Calculated properties

MoOCl2 in C2/m was studied in LDA, where its magnetization M equals 0.00 μ_B/atom.
As measured, CoCr2O4 (Fd-3m) has a saturation moment per atom of 0.0257 μB (spinel, 0 K). Within PBE+U, CoCr2O4 spinel is found to have a magnetization M of 0.43 μ_B/atom.
YbVO4 in I41/amd was studied in LAK, where its magnetization M equals 0.17 μ_B/atom.
Y2C electride was studied in revTPSS, where its magnetization M equals 0.10 μ_B/atom.
CoNb2O6 in Pbcn was studied in r2SCAN0, where its magnetization M equals 0.33 μ_B/atom.
orthorhombic DyFeO3 was studied in r2SCAN+rVV10 (remark: in its own antiferromagnetic order; 4f moments left out), where its magnetization M equals 0.00 μ_B/atom.
K2FeGe3Se8 in P21 was studied in r2SCAN (remark: in its own antiferromagnetic order), where its magnetization M equals 0.00 μ_B/atom.
EuF3 in Pnma was studied in r2SCANh, where its magnetization M equals 1.50 μ_B/atom.
Within rev-vdW-DF2, CuAl2O4 in Fd-3m, #227 is found to have a magnetization M of 0.14 μ_B/atom.
triclinic CuWO4 in P-1, #2 was studied in LDA (remark: in its own antiferromagnetic order), where its magnetization M equals 0.00 μ_B/atom.
Within PBE, FeAl2O4 spinel (remark: in its own antiferromagnetic order) is found to have a magnetization M of 0.00 μ_B/atom.
When YbFeO3 (Pnma) is measured, the saturation moment per atom is 0.009 μB (orthoferrite, in a saturating field, weak ferromagnetic moment of canted antiferromagnet). perovskite YbFeO3 was studied in revPBE (remark: in its own antiferromagnetic order), where its magnetization M equals 0.00 μ_B/atom.
MnPSe3 in R-3 was studied in PBE+U (remark: in its own antiferromagnetic order), where its magnetization M equals 0.00 μ_B/atom.
BaFe2Se3 in Pnma was studied in revPBE+D3 (remark: in its own antiferromagnetic order), where its magnetization M equals 0.00 μ_B/atom.
tetragonal Nb5Ge3 was studied in HSEsol, where its magnetization M equals 0.00 μ_B/atom.
YbP in Fm-3m was studied in AM05, where its magnetization M equals 0.00 μ_B/atom.